Simulation summary

crystal	symmetry	method	harmonic average of the effective mass of holes over crystal directions [m0]	mixing enthalpy with respect to R3c LiNbO3 and R3c LiTaO3 [meV/atom]
Li4Ta3NbO12	R3	r2SCAN	3.044	1.426